Ba2HfNbO6 (P4/mmm, No. 123), neutral barium-site vacancy (V(Ba)), 30-site supercell | DFT (PBEsol) | avg. 1NN radial relaxation around the defect (+ outward, − inward) 0.067 angstrom | greatest distance moved by any host atom 0.118 angstrom
HfNiSi4 (R-3m), (11-20) surface, 3.7 Å film | optB88-vdW (remark: doubtful: it includes the strain energy of another functional's geometry) | E_surf 1.59 J/m²
Sr3Ca2O5 (C2/m, No. 12), (010) facet, film 3.5 angstroms in thickness | SevenNet-0+D3(BJ) (machine-learned potential) | E_surf 1.13 J/m²
CoPt (R-3m), (11-20) surface, 8.0 Å film | DFT (PBEsol) | net magnetization 1.14 μB per atom
RuCuAl4 (I422, No. 97), (100) facet, film 8.9 angstroms in thickness | DFT (r2SCAN) | work function φ 4.40 eV
scheelite-type lutetium vanadate, (001) facet, film 11.0 angstroms in thickness | DFT (r2SCAN) | average nearest-neighbor distance ⟨dNN⟩ 1.811 angstrom | slab thickness d between the centres of the outermost atoms 10.06 angstrom | closest atom–atom distance 1.701 angstrom
HfSnS4 (Imma) | PW91 | average electron effective mass 0.19 mₑ
Ga2SeS (R3m), sheet, 1 layer | PBE+D3(BJ) (remark: doubtful) | electron affinity 3.70 eV